DFT-PBEsol run on Sc2InAl3Mg3O12 (Cm), +1.5% biaxial strain in the (001) plane finished: strain energy per atom = 4.076 meV per atom, mean in-plane stress σ∥ (positive = tensile) = 4.126 GPa
PBE+D3(BJ) run on W2Mo2S3Se5 (P3m1), +1.6% biaxial strain in the (0001) plane, other dimensions held finished: strain energy per atom = 7.394 meV per atom, mean in-plane stress σ∥ (positive = tensile) = 3.889 GPa
DFT (r2SCAN) run on trigonal tellurium, +2% biaxial strain in the (0001) plane, other dimensions held finished: strain energy per atom = 1.734 meV per atom, mean in-plane stress σ∥ (positive = tensile) = 0.458 GPa
r2SCAN+rVV10 run on ordered Si0.5Ge0.5 (Pmma), -1.2% biaxial strain in the (100) plane finished: strain energy per atom = 3.944 meV per atom, mean in-plane stress σ∥ (positive = tensile) = -2.511 GPa
AM05 run on Ba2PCl (R-3m), -1.5% biaxial strain in the (10-10) plane finished: strain energy per atom = 2.722 meV per atom, mean in-plane stress σ∥ (positive = tensile) = -0.848 GPa
DFT-PBE run on HfSnS4 (hafnium tin sulfide) (Cmmm), +1% biaxial strain in the (001) plane finished: strain energy per atom = 1.469 meV per atom, mean in-plane stress σ∥ (positive = tensile) = 1.077 GPa
DFT-PBE run on rock-salt barium monoselenide, +1.6% biaxial strain in the (001) plane finished: strain energy per atom = 4.468 meV per atom, mean in-plane stress σ∥ (positive = tensile) = 1.289 GPa
PET-OMAD-S (machine-learned potential) run on ordered Mg0.5Cd0.5F2 (Cmmm), +1.5% biaxial strain in the (010) plane finished: strain energy per atom = 4.254 meV per atom, mean in-plane stress σ∥ (positive = tensile) = 3.345 GPa
MACE-MPA-0 (machine-learned potential) run on PtPd3Ge2Si2 (Pm), +6.75% shear strain between [010] and [001] finished: strain energy per atom = 12.05 meV per atom, τ_shear = 3.653 GPa
MACE-MPA-0 (machine-learned potential) run on In6AlGaS8 (indium aluminum gallium sulfide) (Amm2), +1.2% biaxial strain in the (010) plane finished: strain energy per atom = 1.267 meV per atom, mean in-plane stress σ∥ (positive = tensile) = 0.626 GPa
MACE-MPA-0 (machine-learned potential) run on Ba3SrO2I4 (Cm), -3.6% uniaxial strain along [010], other dimensions held finished: strain energy per atom = 7.676 meV per atom, uniaxial stress σ (positive in tension) = -1.976 GPa
GFN1-xTB (tight binding) run on Mo3WS5Se3 (P3m1), -0.8% biaxial strain in the (0001) plane (remark: doubtful: it relaxed to a cell whose proportions differ from the given one's by over 8%) finished: strain energy per atom = 1.415 meV per atom, mean in-plane stress σ∥ (positive = tensile) = -1.549 GPa
DFT-PBE run on In4Al3P3As4 (R3m), -0.5% biaxial strain in the (0001) plane finished: strain energy per atom = 0.519 meV per atom, mean in-plane stress σ∥ (positive = tensile) = -0.660 GPa
MACE-MPA-0 (machine-learned potential) run on WTiO4 (C2/m), -1% biaxial strain in the (001) plane finished: strain energy per atom = 2.048 meV per atom, mean in-plane stress σ∥ (positive = tensile) = -2.576 GPa
PET-OMat-S+D3(BJ) (machine-learned potential) run on Bi2Al4O9 (Pbam), -0.75% biaxial strain in the (001) plane finished: strain energy per atom = 1.109 meV per atom, mean in-plane stress σ∥ (positive = tensile) = -2.001 GPa
DFT-PBEsol run on Cu2InGaSe4 (copper indium gallium selenide) (I-4), +3% shear strain between [001] and [100] finished: strain energy per atom = 2.216 meV per atom, τ_shear = 1.049 GPa